DFT results

Compound & Space group & System & Functional & Result \\
\hline
trigonal Fe6SiN2 & P-31m, No. 162 & P = 15 GPa & optB86b-vdW & density of states within about 0.2 eV of the Fermi level 1.021 states/eV per atom; spin polarisation near the Fermi level -35.53 %; largest spin moment on one atom 1.244 μB \\
hexagonal LaLuNi4Ga2 & P-6m2, No. 187 & - & LDA+U+SOC & density of states within about 0.2 eV of the Fermi level 0.581 states/eV per atom \\